Relaxed structures from a DFT study of these cases:
- an O vacancy with added H near the interface of HfO2/SiO2 on Si(001) (model 2)
- an O vacancy near the interface of HfO2/SiO2 on Si(001) (model 2)

They can include metastable forms and reference structures, such as a clean host or a free molecule. Learned potentials proposed many of the starting structures, and made any amorphous part.

A periodic cell (H5Hf33O130Si122, charge -1), relaxed in r2SCAN:
290
Lattice="10.8885 0 0 0 10.8885 0 -0.2638 -0.329 39.0348" pbc="T T T"
O 7.947 8.009 0.194
O 2.734 8.091 0.26
O 2.662 2.596 0.353
Si 9.019 9.2 0.545
Si 7.355 1.651 0.62
Si 1.646 6.911 0.586
Si 1.572 1.438 0.718
Si 8.968 3.462 0.707
Si 6.836 6.902 0.672
Si 3.841 9.209 0.733
Si 3.742 3.736 0.786
Si 10.768 8.04 1.722
Si 5.458 2.541 1.838
Si 10.763 2.545 1.94
Si 8.02 5.255 1.9
Si 2.663 10.745 2.03
Si 8.082 10.779 2.029
Si 2.61 5.33 2.06
Si 5.36 8.049 2.074
Si 9.451 6.657 3.189
Si 4.082 1.225 3.299
Si 6.683 3.933 3.311
Si 1.194 3.956 3.328
Si 1.207 9.355 3.251
Si 9.507 1.167 3.377
Si 4.01 6.647 3.396
Si 6.688 9.454 3.389
Si 2.647 2.589 4.622
Si 8.098 8.018 4.617
Si 8.081 2.567 4.651
Si 5.349 5.264 4.719
Si 10.745 5.325 4.665
Si 2.586 8.023 4.654
Si 10.825 10.691 4.715
Si 5.331 10.77 4.751
Si 1.309 1.206 6.008
Si 9.409 3.942 6.028
Si 1.242 6.66 6.024
Si 6.73 6.658 6.009
Si 3.943 9.377 6.042
Si 9.429 9.351 6.047
Si 6.723 1.236 6.054
Si 3.968 3.925 6.058
Si 5.356 2.58 7.413
Si 10.806 2.567 7.35
Si 2.599 5.304 7.39
Si 8.057 5.299 7.395
Si 5.332 8.002 7.364
Si 10.784 7.997 7.409
Si 2.614 10.74 7.415
Si 8.061 10.732 7.391
Si 9.434 1.218 8.725
Si 1.249 3.93 8.741
Si 6.69 9.354 8.736
Si 3.994 1.204 8.75
Si 6.706 3.955 8.779
Si 9.413 6.644 8.763
Si 3.966 6.659 8.756
Si 1.246 9.368 8.767
Si 2.635 2.58 10.082
Si 8.111 2.6 10.113
Si 5.319 5.302 10.126
Si 10.757 5.27 10.108
Si 2.615 8.022 10.142
Si 8.04 7.996 10.117
Si 5.338 10.712 10.092
Si 10.731 10.706 10.094
Si 1.235 1.199 11.358
Si 6.737 1.189 11.388
Si 3.987 3.92 11.486
Si 1.207 6.636 11.456
Si 6.678 6.65 11.5
Si 3.994 9.387 11.507
Si 9.372 9.357 11.5
Si 9.441 3.954 11.555
Si 2.559 -0.101 12.754
Si -0.013 2.527 12.805
Si 5.414 2.512 12.763
Si 2.574 5.287 12.802
Si 10.714 7.964 12.845
Si 8.005 10.753 12.839
Si 7.998 5.298 12.912
Si 5.369 8.038 12.892
Si 9.456 1.198 14.12
Si 3.939 1.262 14.088
Si 3.942 6.644 14.146
Si 1.235 9.377 14.086
Si 1.339 3.852 14.229
Si 6.691 3.819 14.257
Si 9.294 6.71 14.313
Si 6.641 9.482 14.32
Si 4.925 4.91 15.337
Si 10.487 4.959 15.318
Si 3.365 3.123 15.439
Si 2.738 8.201 15.426
Si 10.629 10.556 15.43
Si 4.857 10.546 15.53
Si 8.354 2.666 15.57
Si 8.265 8.466 15.697
O 9.39 3.887 15.877
O 3.836 9.319 15.911
O 9.522 9.471 15.988
H 0.392 0.303 16.606
O 0.377 5.459 16.618
O 1.954 7.602 16.719
H 5.234 5.245 16.755
O 5.089 0.418 16.954
O 8.091 1.909 16.983
O 3.799 2.712 16.992
O 7.574 8.303 17.175
Si 1.081 6.522 17.551
Si 4.665 1.68 17.9
O -0.103 7.277 18.326
O 2.046 5.58 18.446
Si 7.609 1.44 18.476
O 7.526 10.696 18.466
O 6.093 2.081 18.585
Si 7.547 9.085 18.619
O 3.909 7.241 18.986
O 3.604 1.405 19.101
O 4.028 9.81 19.296
O 6.258 8.526 19.427
O 8.84 8.64 19.469
O 8.633 1.939 19.623
Si 2.993 6.066 19.65
Si 10.216 7.833 19.737
Si 4.693 8.414 19.776
Si 3.642 0.215 20.169
O 3.973 4.942 20.215
O 6.493 5.809 20.447
O 0.483 8.697 20.394
O 10.312 3.814 20.592
O 9.774 6.537 20.671
O 1.949 6.504 20.837
O 2.224 -0.165 20.882
Si 9.627 2.353 20.892
O -0.104 1.162 21.075
Si 5.309 4.955 21.142
O 4.19 8.219 21.316
O 4.655 0.539 21.362
O 5.466 3.389 21.529
Hf 8 6.235 21.709
Hf 1.995 8.433 21.681
O 6.971 10.325 21.843
Si 1.103 0.517 21.936
Hf 0.217 5.212 21.887
H 7.453 4.592 22.135
O 8.768 2.344 22.28
Si 5.596 0.005 22.542
O 9.226 8.933 22.462
O 6.919 7.752 22.598
O 5.075 5.592 22.699
O 0.848 9.985 22.731
Si 7.692 9.21 22.779
O 1.837 1.518 22.931
O 0.091 3.53 22.965
O 9.389 5.405 23.026
O 0.617 7.291 22.97
O 2.053 4.976 23.126
O 5.956 1.277 23.53
Hf 5.491 3.454 23.473
O 2.921 8.029 23.467
O 5.051 9.689 23.469
Hf 4.924 7.619 23.578
Hf 9.21 3.374 23.936
Hf 10.551 8.805 23.994
Hf 1.694 3.147 24.096
O 3.784 2.874 24.313
O 7.202 3.861 24.331
O 7.588 9.763 24.305
Hf 1.999 6.486 24.491
O 9.053 7.759 24.957
O -0.059 2.413 25.207
O 3.845 6.505 25.201
O 6.169 7.455 25.238
Hf 6.775 0.495 25.343
O 8.352 1.855 25.303
O 0.617 5.17 25.307
O 0.135 10.227 25.43
O 0.758 7.769 25.665
O 5.278 4.416 25.94
O 9.111 4.477 25.948
O 2.103 3.375 26.129
Hf 9.99 6.341 26.094
Hf 9.907 0.83 26.302
O 5.879 1.997 26.293
Hf 7.56 8.596 26.293
Hf 3.993 2.823 26.418
Hf 7.21 3.648 26.436
O 5.741 10.093 26.449
O 8.318 10.501 26.583
Hf 5.22 6.33 26.771
Hf 0.273 3.728 27.008
O 3.162 8.827 27.235
Hf 1.255 9.404 27.15
O 3.395 1.031 27.282
O 9.001 7.567 27.448
O 6.905 5.286 27.575
O 9.805 2.326 27.69
O -0.121 5.572 27.842
O 6.336 7.838 27.778
O 0.161 0.067 27.902
Hf 4.543 10.184 28.131
O 3.918 3.563 28.339
O 3.883 6.254 28.291
O 7.334 2.849 28.356
O 1.17 2.775 28.536
O 0.815 8.02 28.509
O 6.532 10.188 29.068
Hf 2.956 1.946 29.169
O 2.391 10.049 29.231
Hf 9.983 7.127 29.252
Hf 2.793 7.773 29.308
Hf 10.579 1.408 29.443
O 4.659 0.885 29.465
Hf 7.221 4.543 29.541
Hf 6.657 1.321 29.588
O 4.541 8.663 29.646
O 8.675 0.809 29.682
O 8.953 5.44 29.746
Hf 6.496 8.181 29.79
Hf 4.188 4.845 30.016
O 5.998 6.104 30.009
O 8.629 8.465 30.049
O 5.691 3.257 30.276
O 1.568 1.29 30.489
O 2.776 6.09 30.569
O 2.946 3.336 30.824
O 10.566 10.5 30.813
O 10.549 2.881 31.038
O -0.113 6.464 31
O 1.876 8.262 31.139
Hf 1.698 10.229 31.186
Hf 8.589 10.32 31.226
O 7.893 3.847 31.401
O 7.025 1.149 31.531
Hf 9.75 4.744 31.58
O 6.837 9.176 31.655
Hf 1.439 2.764 32.017
O 3.441 10.425 32.077
O 4.997 4.816 32.158
Hf 6.175 2.923 32.315
Hf 1.581 6.559 32.27
O 0.834 4.609 32.516
O 5.325 7.51 32.692
O 1.185 0.783 32.913
O 4.677 1.711 32.888
Si 6.215 8.794 33.113
Si 4.753 6.061 33.2
O 8.907 10.367 33.215
Si 4.245 0.214 33.283
O 9.053 5.425 33.297
O 3.18 6.236 33.427
O 0.589 7.63 33.613
O 5.412 10.059 33.733
O 6.608 3.359 34.191
O 7.43 8.463 34.155
Si 1.722 0.959 34.427
O 1.635 2.653 34.406
O 5.637 5.804 34.525
O 3.209 0.385 34.574
Si 8.577 9.564 34.577
Si 9.273 5.182 34.862
O 10.214 3.843 35.026
Si 0.051 7.678 35.111
Si 6.432 4.577 35.209
O 9.927 8.939 35.251
Si 0.83 3.595 35.532
O 0.791 0.428 35.631
O 10.064 6.392 35.56
O 7.908 5.016 35.707
O 1.657 4.934 35.769
O 7.921 10.434 35.806
O 1.35 7.587 36.128
O 5.519 4.272 36.516
Si 1.948 6.204 36.741
O 0.761 2.691 36.877
O 3.566 6.216 36.939
Si 0.259 1.151 36.987
O 9.547 1.106 37.104
Si 8.366 0.006 37.279
Si 4.696 5.206 37.535
O 7.134 0.703 38.104
O 1.163 5.899 38.152
O 8.991 9.669 38.171
O 0.875 0.462 38.313
H 9.079 3.524 38.358
O 5.759 6.081 38.39
O 3.932 4.141 38.464
H 4.208 9.475 38.561

A periodic cell (H5Hf33O130Si122, charge -1), relaxed in r2SCAN:
290
Lattice="10.8885 0 0 0 10.8885 0 -0.2638 -0.329 39.0348" pbc="T T T"
O 7.932 7.987 0.192
O 2.645 2.575 0.349
O 2.72 8.072 0.251
Si 9.005 9.176 0.548
Si 7.337 1.625 0.619
Si 1.635 6.891 0.577
Si 1.554 1.42 0.723
Si 8.95 3.439 0.706
Si 6.821 6.879 0.67
Si 3.825 9.191 0.73
Si 3.729 3.712 0.782
Si 10.756 8.018 1.721
Si 5.442 2.519 1.839
Si 10.746 2.529 1.943
Si 8.005 5.235 1.901
Si 2.647 10.726 2.031
Si 8.068 10.758 2.03
Si 2.597 5.311 2.053
Si 5.345 8.031 2.071
Si 9.438 6.637 3.191
Si 4.066 1.206 3.301
Si 1.18 3.942 3.328
Si 6.667 3.915 3.311
Si 1.191 9.336 3.251
Si 9.49 1.149 3.378
Si 3.995 6.629 3.392
Si 6.672 9.435 3.389
Si 2.632 2.574 4.623
Si 8.084 8.001 4.619
Si 8.066 2.551 4.653
Si 5.334 5.248 4.718
Si 10.733 5.31 4.669
Si 2.573 8.006 4.652
Si 10.811 10.674 4.715
Si 5.317 10.753 4.754
Si 1.293 1.191 6.01
Si 9.394 3.926 6.03
Si 1.232 6.647 6.028
Si 6.714 6.643 6.01
Si 9.414 9.338 6.05
Si 3.927 9.36 6.043
Si 6.708 1.223 6.057
Si 3.953 3.91 6.06
Si 5.341 2.569 7.417
Si 10.79 2.551 7.354
Si 2.588 5.291 7.396
Si 8.042 5.285 7.396
Si 5.318 7.987 7.367
Si 10.774 7.987 7.411
Si 2.599 10.726 7.415
Si 8.047 10.72 7.395
Si 3.98 1.189 8.749
Si 9.418 1.206 8.735
Si 1.232 3.918 8.742
Si 6.676 9.342 8.737
Si 6.691 3.945 8.785
Si 3.955 6.647 8.765
Si 9.402 6.632 8.76
Si 1.23 9.361 8.774
Si 2.618 2.564 10.077
Si 8.095 2.592 10.121
Si 5.313 5.296 10.14
Si 10.74 5.258 10.11
Si 2.6 8.014 10.146
Si 8.035 7.989 10.112
Si 5.325 10.701 10.095
Si 10.715 10.697 10.109
Si 1.217 1.198 11.37
Si 6.722 1.178 11.395
Si 3.966 3.901 11.478
Si 1.185 6.63 11.456
Si 6.69 6.648 11.505
Si 9.352 9.345 11.514
Si 3.981 9.378 11.509
Si 9.425 3.95 11.565
Si -0.034 2.529 12.82
Si 5.394 2.503 12.761
Si 2.552 5.272 12.784
Si 2.54 10.776 12.755
Si 8.002 5.301 12.939
Si 10.692 7.947 12.863
Si 5.382 8.041 12.883
Si 7.993 10.749 12.855
Si 9.442 1.197 14.14
Si 3.913 1.26 14.084
Si 3.961 6.613 14.089
Si 1.213 9.367 14.088
Si 6.673 3.815 14.248
Si 1.308 3.872 14.239
Si 6.622 9.492 14.344
Si 9.301 6.698 14.377
Si 4.893 4.88 15.33
Si 2.752 8.153 15.347
Si 3.298 3.114 15.428
Si 10.487 4.942 15.425
Si 10.618 10.55 15.45
Si 4.804 10.545 15.54
Si 8.311 2.665 15.573
Si 8.243 8.472 15.72
O 9.36 3.87 15.914
O 3.825 9.272 15.867
O 9.499 9.478 16.012
H 0.394 0.293 16.621
O 2.034 7.446 16.613
H 5.19 5.235 16.747
O 0.375 5.352 16.772
O 4.896 0.402 16.983
O 7.939 1.909 16.953
O 3.611 2.696 17.002
O 7.546 8.314 17.203
Si 1.152 6.491 17.562
Si 4.491 1.68 17.914
O 0.022 7.411 18.241
Si 7.458 1.486 18.468
O 5.925 2.099 18.544
O 2.138 5.667 18.548
O 7.42 10.722 18.459
Si 7.564 9.128 18.629
O 3.884 7.475 19.112
O 3.471 1.459 19.175
H 10.575 2.16 19.174
O 8.933 8.733 19.402
O 6.356 8.496 19.542
O 4.237 9.989 19.459
Si 10.347 7.966 19.647
O 8.338 2.053 19.66
Si 3.072 6.211 19.737
Si 4.784 8.55 19.925
Si 3.645 0.332 20.297
O 4.188 5.189 20.259
O 0.605 8.799 20.353
Si 9.844 2.361 20.476
O 9.942 6.658 20.576
O 10.584 3.922 20.652
O 6.787 5.808 20.767
O 2.038 6.58 20.953
O 2.282 -0.164 21.058
O 10.701 1.031 21.18
Si 5.428 5.126 21.299
O 4.629 0.749 21.493
O 4.29 8.369 21.475
O 5.563 3.577 21.692
Hf 8.264 6.701 21.721
O 7.017 10.484 21.733
Hf 1.987 8.524 21.787
Hf 0.291 5.289 21.86
Si 1.043 0.519 22.018
O 8.95 2.54 22.015
O 9.145 8.652 22.253
Si 5.737 0.263 22.527
O 6.852 7.982 22.66
Si 7.745 9.375 22.678
O 9.175 5.44 22.826
O 5.114 5.779 22.817
O 0.76 9.983 22.803
O 1.724 1.584 22.982
O 0.603 7.362 23.038
O 0.056 3.83 23.191
O 2.146 5.038 23.201
O 6.152 1.528 23.466
Hf 5.433 3.558 23.634
O 2.966 8.204 23.582
Hf 9.112 3.291 23.743
Hf 4.961 7.734 23.651
O 5.419 10.032 23.696
Hf 10.395 8.862 24.073
O 8.165 10.053 24.089
Hf 1.677 3.194 24.162
O 3.75 2.767 24.35
O 7.236 4.004 24.272
Hf 2.008 6.563 24.521
O 8.97 7.719 25.015
Hf 6.727 0.386 25.23
O 8.323 1.857 25.227
O 3.875 6.548 25.213
O -0.028 2.395 25.258
O 6.194 7.511 25.304
O 0.707 5.267 25.439
O 0.094 10.265 25.445
O 0.685 7.857 25.67
O 5.276 4.351 25.877
O 9.154 4.481 25.96
O 5.902 1.933 26.184
O 2.128 3.386 26.177
Hf 9.988 6.329 26.153
Hf 9.847 0.864 26.277
Hf 3.982 2.703 26.442
Hf 7.263 3.591 26.38
Hf 7.538 8.566 26.467
O 5.75 10.013 26.452
O 8.246 10.494 26.556
Hf 5.225 6.263 26.763
Hf 0.272 3.718 27.021
Hf 1.224 9.434 27.148
O 3.367 0.906 27.215
O 3.115 8.75 27.295
O 6.914 5.225 27.534
O 9.002 7.574 27.515
O 9.758 2.335 27.696
O 0.085 0.049 27.9
O -0.144 5.564 27.915
O 6.297 7.755 27.862
Hf 4.544 10.095 28.135
O 3.862 6.129 28.248
O 7.287 2.795 28.316
O 3.896 3.4 28.359
O 1.153 2.687 28.52
O 0.795 8.063 28.533
O 6.502 10.082 29.099
Hf 2.87 1.736 29.16
Hf 2.771 7.632 29.245
O 2.409 10.241 29.216
Hf 9.966 7.123 29.303
O 4.679 0.841 29.39
Hf 10.52 1.376 29.435
Hf 7.197 4.489 29.519
O 8.643 0.723 29.637
Hf 6.649 1.267 29.562
O 4.463 8.582 29.661
O 8.891 5.455 29.777
Hf 6.417 8.093 29.895
Hf 4.14 4.681 30.003
O 5.932 5.997 29.999
O 8.552 8.392 30.11
O 5.697 3.175 30.276
O 1.454 1.253 30.524
O 2.719 5.967 30.511
O 2.93 3.187 30.832
O 10.525 10.411 30.807
O 10.494 2.862 31.032
O -0.137 6.451 31.027
O 1.906 8.213 31.069
Hf 1.663 10.184 31.173
Hf 8.547 10.273 31.228
O 7.876 3.804 31.387
O 7.043 1.099 31.508
Hf 9.715 4.723 31.58
O 6.774 9.19 31.684
Hf 1.384 2.715 32.021
O 3.402 10.419 32.066
O 4.962 4.707 32.157
Hf 1.583 6.526 32.239
Hf 6.186 2.853 32.318
O 0.822 4.583 32.5
O 5.398 7.398 32.598
O 1.135 0.728 32.92
O 4.748 1.604 32.944
Si 6.191 8.719 33.128
Si 4.761 5.985 33.16
O 8.874 10.328 33.216
Si 4.216 0.137 33.306
O 9.019 5.396 33.295
O 3.198 6.231 33.377
O 0.608 7.612 33.589
O 5.304 9.906 33.778
O 6.63 3.331 34.186
O 7.416 8.411 34.159
Si 1.68 0.913 34.428
O 1.603 2.61 34.398
O 5.627 5.761 34.501
O 3.165 0.336 34.577
Si 8.561 9.521 34.578
Si 9.26 5.156 34.857
O 10.197 3.815 35.014
Si 0.058 7.65 35.086
Si 6.431 4.546 35.202
O 9.923 8.902 35.23
Si 0.811 3.563 35.526
O 10.072 6.363 35.533
O 0.755 0.395 35.641
O 7.899 5.005 35.711
O 1.648 4.898 35.759
O 7.906 10.387 35.81
O 1.352 7.555 36.107
O 5.514 4.245 36.506
Si 1.941 6.172 36.73
O 0.736 2.665 36.874
O 3.559 6.181 36.927
Si 0.228 1.127 36.994
O 9.516 1.084 37.102
Si 8.344 -0.025 37.281
Si 4.689 5.174 37.531
O 7.11 0.67 38.104
O 1.153 5.879 38.141
O 8.979 9.644 38.173
O 0.845 0.444 38.32
H 9.063 3.503 38.358
O 5.748 6.052 38.387
O 3.925 4.107 38.455
H 4.193 9.459 38.56

A periodic cell (H5Hf33O130Si122, charge -1), relaxed in r2SCAN:
290
Lattice="10.8885 0 0 0 10.8885 0 -0.2638 -0.329 39.0348" pbc="T T T"
O 7.932 7.975 0.189
O 2.647 2.562 0.348
O 2.719 8.055 0.25
Si 7.338 1.616 0.629
Si 1.631 6.878 0.59
Si 9.004 9.165 0.552
Si 1.558 1.406 0.726
Si 8.952 3.426 0.716
Si 6.823 6.867 0.675
Si 3.824 9.174 0.736
Si 3.728 3.7 0.789
Si 10.754 8.006 1.729
Si 5.442 2.508 1.846
Si 10.749 2.512 1.948
Si 8.006 5.223 1.907
Si 2.648 10.71 2.034
Si 8.068 10.744 2.034
Si 2.596 5.296 2.061
Si 5.346 8.015 2.076
Si 9.438 6.623 3.198
Si 4.067 1.19 3.306
Si 1.181 3.924 3.334
Si 6.669 3.901 3.319
Si 1.194 9.321 3.258
Si 9.493 1.132 3.384
Si 3.997 6.613 3.399
Si 6.673 9.419 3.394
Si 2.634 2.557 4.629
Si 8.085 7.985 4.625
Si 8.068 2.534 4.66
Si 5.335 5.232 4.726
Si 10.734 5.293 4.675
Si 2.575 7.99 4.66
Si 10.812 10.658 4.723
Si 5.319 10.737 4.759
Si 1.296 1.175 6.016
Si 9.397 3.909 6.039
Si 1.234 6.628 6.034
Si 6.717 6.626 6.017
Si 6.71 1.204 6.065
Si 3.954 3.892 6.067
Si 3.931 9.344 6.05
Si 9.417 9.319 6.056
Si 10.793 2.533 7.362
Si 5.343 2.551 7.423
Si 2.59 5.271 7.403
Si 8.043 5.268 7.404
Si 5.322 7.971 7.376
Si 10.776 7.967 7.417
Si 2.603 10.71 7.421
Si 8.049 10.7 7.403
Si 9.42 1.186 8.74
Si 3.984 1.171 8.759
Si 1.236 3.898 8.753
Si 6.692 3.926 8.791
Si 3.96 6.627 8.769
Si 9.404 6.612 8.769
Si 1.233 9.343 8.776
Si 6.682 9.321 8.75
Si 2.623 2.546 10.091
Si 8.094 2.568 10.125
Si 10.738 5.235 10.119
Si 5.317 5.278 10.148
Si 2.606 7.996 10.144
Si 8.041 7.966 10.129
Si 5.332 10.684 10.106
Si 10.718 10.675 10.113
Si 1.219 1.173 11.374
Si 6.729 1.159 11.412
Si 1.188 6.617 11.449
Si 3.978 3.883 11.491
Si 6.697 6.621 11.522
Si 9.357 9.329 11.528
Si 3.99 9.353 11.512
Si 9.418 3.921 11.571
Si -0.05 2.491 12.82
Si 5.41 2.49 12.784
Si 2.555 5.266 12.776
Si 2.548 10.75 12.753
Si 10.702 7.925 12.866
Si 5.394 8.026 12.895
Si 8.002 10.734 12.876
Si 7.991 5.254 12.959
Si 3.915 1.238 14.077
Si 3.971 6.592 14.09
Si 1.224 9.347 14.094
Si 9.435 1.184 14.179
Si 1.291 3.858 14.201
Si 6.689 3.767 14.312
Si 9.301 6.668 14.363
Si 6.628 9.481 14.365
Si 4.88 4.845 15.332
Si 2.783 8.149 15.344
Si 3.256 3.098 15.386
Si 10.482 4.915 15.409
Si 10.62 10.519 15.457
Si 4.817 10.555 15.566
Si 8.325 2.611 15.691
Si 8.256 8.427 15.714
O 9.37 3.855 15.936
O 3.847 9.268 15.882
O 9.524 9.416 16.004
H 0.399 0.243 16.636
O 2.08 7.437 16.622
O 0.414 5.332 16.736
H 5.129 5.205 16.757
O 4.889 0.424 17.001
O 3.474 2.666 16.965
O 8.057 1.837 17.053
O 7.59 8.213 17.205
Si 1.168 6.479 17.524
Si 4.553 1.801 17.832
O 5.989 2.401 18.182
O 0.02 7.403 18.183
O 7.591 10.665 18.346
O 2.111 5.66 18.562
Si 7.588 9.099 18.59
Si 7.449 1.488 18.651
O 3.879 7.476 19.095
O 3.639 1.556 19.191
O 8.839 2.154 19.417
O 4.208 9.995 19.424
O 6.344 8.514 19.512
O 8.882 8.579 19.47
Si 10.366 7.928 19.598
Si 3.074 6.213 19.718
Si 4.779 8.568 19.885
H 6.774 1.243 19.957
Si 3.689 0.374 20.249
O 4.181 5.185 20.247
O 0.603 8.797 20.303
O 10.027 6.606 20.542
O 10.622 3.816 20.612
Si 9.732 2.419 20.727
O 6.789 5.803 20.74
O 2.049 6.596 20.945
O 2.275 -0.107 20.965
O -0.097 1.152 20.965
Si 5.43 5.123 21.27
O 4.287 8.387 21.446
O 4.59 0.701 21.538
Hf 8.282 6.739 21.613
O 5.583 3.573 21.667
Hf 1.997 8.549 21.726
Hf 0.289 5.284 21.822
O 7.033 10.474 21.777
Si 1.053 0.565 21.912
O 8.871 2.467 22.135
O 9.147 8.667 22.271
Si 5.733 0.244 22.532
O 6.854 7.952 22.634
O 9.174 5.472 22.741
Si 7.73 9.348 22.711
O 0.716 10.043 22.707
O 5.102 5.767 22.791
O 1.669 1.628 22.923
O 0.608 7.38 22.997
O 0.014 3.837 23.159
O 2.105 5.041 23.152
O 6.123 1.518 23.478
O 2.952 8.218 23.542
Hf 5.431 3.559 23.6
Hf 4.954 7.74 23.613
O 5.415 10.009 23.702
Hf 9.123 3.327 23.877
Hf 10.42 8.866 24.032
Hf 1.648 3.215 24.134
O 8.116 10.003 24.147
O 3.724 2.813 24.322
O 7.223 4.007 24.273
Hf 2.005 6.578 24.479
O 9.001 7.716 24.984
Hf 6.703 0.394 25.24
O -0.094 2.416 25.212
O 3.864 6.559 25.184
O 8.297 1.865 25.258
O 6.185 7.528 25.276
O 0.719 5.251 25.407
O 0.096 10.263 25.43
O 0.699 7.846 25.637
O 5.256 4.379 25.87
O 9.137 4.493 25.911
Hf 10.014 6.344 26.132
O 5.869 1.956 26.179
O 2.081 3.329 26.157
Hf 9.838 0.846 26.282
Hf 3.966 2.747 26.413
Hf 7.217 3.606 26.389
Hf 7.565 8.571 26.411
O 5.731 10.041 26.457
O 8.241 10.506 26.579
Hf 5.214 6.305 26.75
Hf 0.253 3.715 27.02
O 3.13 8.788 27.237
Hf 1.229 9.423 27.152
O 3.373 0.969 27.262
O 6.891 5.24 27.532
O 9.01 7.571 27.484
O 9.76 2.329 27.686
O 6.331 7.779 27.826
O 0.104 0.061 27.89
O -0.165 5.543 27.891
Hf 4.524 10.131 28.134
O 7.276 2.805 28.308
O 3.9 3.5 28.326
O 3.871 6.208 28.253
O 1.139 2.734 28.538
O 0.782 8.012 28.486
O 6.502 10.129 29.082
Hf 2.919 1.885 29.166
O 2.361 10.05 29.211
Hf 9.963 7.116 29.294
Hf 2.758 7.721 29.272
O 4.638 0.845 29.444
Hf 10.543 1.381 29.44
Hf 7.195 4.497 29.515
Hf 6.635 1.279 29.57
O 4.497 8.614 29.646
O 8.645 0.774 29.658
O 8.893 5.449 29.767
Hf 6.448 8.131 29.851
Hf 4.16 4.785 29.999
O 5.96 6.04 29.993
O 8.585 8.43 30.077
O 5.675 3.207 30.259
O 1.53 1.253 30.491
O 2.741 6.038 30.528
O 2.927 3.278 30.814
O 10.532 10.467 30.803
O 10.519 2.846 31.041
O -0.135 6.43 31.011
O 1.848 8.223 31.1
Hf 1.665 10.192 31.182
Hf 8.553 10.304 31.235
O 7.873 3.792 31.368
O 7.014 1.106 31.514
Hf 9.719 4.709 31.577
O 6.802 9.176 31.667
Hf 1.411 2.726 32.02
O 4.974 4.761 32.141
O 3.41 10.383 32.068
Hf 6.157 2.879 32.306
Hf 1.571 6.525 32.259
O 0.821 4.579 32.502
O 5.353 7.451 32.636
O 1.157 0.742 32.908
O 4.677 1.648 32.877
Si 6.198 8.751 33.121
Si 4.754 6.017 33.174
O 8.88 10.341 33.217
Si 4.216 0.162 33.282
O 9.018 5.377 33.287
O 3.185 6.222 33.392
O 0.586 7.597 33.599
O 5.359 9.987 33.747
O 6.587 3.329 34.175
O 7.417 8.427 34.152
Si 1.692 0.923 34.425
O 1.61 2.619 34.39
O 5.633 5.773 34.5
O 3.181 0.351 34.564
Si 8.562 9.533 34.584
Si 9.254 5.143 34.855
O 10.2 3.809 35.009
Si 0.043 7.643 35.1
Si 6.413 4.543 35.202
O 9.921 8.906 35.231
Si 0.813 3.563 35.528
O 10.045 6.362 35.534
O 0.767 0.396 35.63
O 7.891 4.976 35.699
O 1.639 4.903 35.759
O 7.906 10.394 35.812
O 1.337 7.548 36.116
O 5.493 4.244 36.499
Si 1.934 6.167 36.746
O 0.743 2.658 36.867
O 3.552 6.177 36.933
Si 0.239 1.118 36.993
O 9.527 1.072 37.095
Si 8.349 -0.03 37.29
Si 4.682 5.169 37.541
O 7.117 0.669 38.107
O 1.145 5.867 38.148
O 8.979 9.633 38.172
O 0.858 0.434 38.313
H 9.061 3.485 38.364
O 5.753 6.04 38.385
O 3.92 4.098 38.459
H 4.19 9.44 38.563
